With LDA, we obtain for a (0 1 0)-oriented surface of Ag$_{2}$SnTiS$_{4}$ (space group Pmn2$_{1}$) (thickness t = 13.1 Å) a surface formation energy of 0.29 J m⁻².